{"formula": "Fe-Ga-Al compound Fe3GaAl2", "sg": "P4/mmm", "case": "Co_Fe (14-fold site), 1 out of 12", "xc": "DFT (r2SCAN)", "remark": "doubtful: the average over energy may be far from the value at the Fermi level itself, and can even change the other way", "spin polarisation near the Fermi level [%]": -43.18}